When aqueous F⁻ association ([VOF2(H2O)3] + F⁻ = [VOF3(H2O)]⁻ + 2 H2O) is calculated with ωB97M-V/C-PCM//B3LYP-D4 with no outer waters (remark: the same calculation in ωB97M-V/SMD missed its lab check), the log10 K_assoc at T = 25 °C is 17.7.